DFT results

LDA predicts that (In, F) co-doped rutile TiO₂ with 2 In replacing Ti and 2 F replacing O in 8 formula units (lowest arrangement found, stress-free, space group Amm2, the ideal rutile cell's axes a ≤ b, single domain at 0 K and fixed strain) (remark: the same calculation in r2SCAN+rVV10 missed its lab check; undoped rutile TiO2 comes out much too soft) has a mean static relative permittivity of 48.5, a static relative permittivity along the a axis of 54.1, a static permittivity ε_b of 54.1 and a static k value in the c direction of 37.3.
transition-state theory on rev-vdW-DF2//r2SCAN+rVV10 gives octylphosphonic acid adsorbed on Mo(110) (clean surface) (1.54 nm² periodic slab, gas held at 10 Pa) (remark: this method missed its lab check on desorption; crowded by its periodic images) a log10(θ) at adsorption-desorption equilibrium for the intact molecule, 250 °C, reactions ignored of 0.0.
transition-state theory on r2SCAN+rVV10 (no better than guessing on published processes) gives the initial uptake of bis(ethylcyclopentadienyl)ruthenium after the inhibitor acetic acid (100 Pa; a layer with a one-molecule gap in each cell wherever it stays) on bare Ru(0001) surface relative to amorphous Al₂O₃ with 7.2 OH nm⁻² (precursor gas at 10 Pa) (remark: this method missed its lab check on sticking probabilities; first steps on ideal surfaces, not a film's selectivity; one patch of a glass that a learned potential made; the slab has a lower form; this approach missed its lab check on selectivity; uptake on Al2O3 is rough; uptake on Ru(0001) is rough) a log10(R_Ru(0001)/R_Al₂O₃) for uptake at 150 °C of 19.6, a log10(R_Ru(0001)/R_Al₂O₃) for uptake at 250 °C of 16.0 and a log10(R_Ru(0001)/R_Al₂O₃) for uptake at 350 °C of 13.6.
GGA-PBEsol predicts that polar orthorhombic (Pca21) Hf0.5Zr0.5O2 with S on 3.12% of the anion sites (stress-free, one quasi-random Hf16Zr16O62S2 cell, single domain, axis 1 the long one and 3 along the polarization as counted from fluorite) (remark: not checked against measurements) has a second-order elastic constant C11 of 370 GPa, a second-order elastic constant C22 of 354 GPa, a second-order elastic constant C33 of 340 GPa, a second-order elastic constant C23 of 125 GPa, a second-order elastic constant C13 of 112 GPa and a second-order elastic constant C12 of 159 GPa.